monoclinic hafnium oxide [#14], point defect In_Hf, charge +1, spin 1, about C1 symmetry, nucleus: O with 2 Hf at 2.07 to 2.10 Å and 1 In at 2.08 Å, 2.77 Å from the atom with the most spin by hybrid DFT (HSE06) (remark: a lower, rearranged state exists) -> p-orbital spin population in the atom's PAW sphere 0.063 electrons